When a (110) slab of Ga2SiO5 (Pnnm, orthorhombic) (against: GaAs) is calculated with band alignment (HSE06, as a correction to r²SCAN+rVV10), the E_CBM − E_CBM(GaAs) for the most stable facet in HSE06 is -1.11 eV, the hole barrier height Φh from GaAs (HSE06, most stable facet) is 4.82 eV and the HSE06 limiting barrier height for carriers from GaAs is -1.11 eV.